[r2SCAN+rVV10] Fe adatom on free-standing 1H-WSe2 monolayer with a WSe_6 vacancy, one W removed with all six nearest Se (remark: not checked against measurements; the empty opening is metastable; the atom falls into the opening, which then holds it; leaving the opening costs more): energy barrier for passing through the monolayer from the landing site = 0.00 eV
[HSE06+rVV10 on r2SCAN+rVV10 geometries] Pd adatom on a free-standing 1T-HfSe2 monolayer containing a single top-layer Se vacancy (remark: not checked against measurements): out-of-plane diffusion barrier across the sheet from the top side, from the landing site = 1.88 eV, ΔE‡ for upward passage through the sheet, relative to the landing site on the lower face = 0.52 eV
[HSE06+rVV10 on r2SCAN+rVV10 geometries] single In atom on free-standing monolayer 1H-MoTe2 with one Te of the top layer substituted by O (remark: not checked against measurements): out-of-plane diffusion barrier across the sheet from the top side, from the landing site = 3.35 eV, ΔE‡ for upward passage through the sheet, relative to the landing site on the lower face = 2.76 eV
[rev-vdW-DF2 on r2SCAN+rVV10 geometries] Zn adatom on a free-standing 1H-MoSe2 monolayer with a V_Se2 column vacancy (top and bottom Se of the same column missing) (remark: not checked against measurements; assumes that the spin changes freely): energy barrier for passing through the monolayer from the landing site = 2.46 eV